When a (001)-oriented surface of monoclinic La2CrO6 [C2/c] (8.0 Å film) is calculated with r2SCAN+rVV10, the VBM depth below vacuum is 5.17 eV.

When a (100)-oriented surface of tetragonal Rb2NaZrOF5 [I4mm] (9.2 Å film) is calculated with HSE, the VBM depth below vacuum is 7.33 eV.

When a (010)-oriented surface of monoclinic RbHS [P21/m] (20.2 Å film) is calculated with HSE12s, the VBM depth below vacuum is 5.38 eV.

We ran r²SCAN on a (100)-oriented surface of tetragonal PuOCl [P4/nmm] (7.9 Å film) and found that its VBM depth below vacuum is 3.08 eV.

When a sheet of Pd3V2S8 is calculated with optB86b-vdW, the VBM depth below vacuum is 6.98 eV.

When a (11-20)-oriented surface of rhombohedral Sc6TeO12 [R-3] (9.2 Å film) is calculated with GGA-PBEsol, the VBM depth below vacuum is 5.29 eV.

We ran DFT-LDA on a (001)-oriented surface of cubic PbF3 [Fm-3m] (18.0 Å film) and found that its VBM depth below vacuum is 8.69 eV.

We ran HSE on a (110)-oriented surface of cubic ThIrBi [F-43m] (9.6 Å film) and found that its VBM depth below vacuum is 3.68 eV.

When a two-dimensional (2D) nanosheet of RhPoBr is calculated with HISS, the VBM depth below vacuum is 6.19 eV.

When a two-dimensional (2D) nanosheet of orthorhombic HfSnS4 [Pmc21] (1 layer) is calculated with vdW-DF-cx, the VBM depth below vacuum is 6.49 eV.

We ran HISS+SOC on the (100) surface of Sr2CdPAs [Cmc21] (8.7 Å film) and found that its VBM depth below vacuum is 4.01 eV.

When a (100)-oriented surface of orthorhombic In2STe2 [Imm2] (4.4 Å film) is calculated with HSE, the VBM depth below vacuum is 6.06 eV.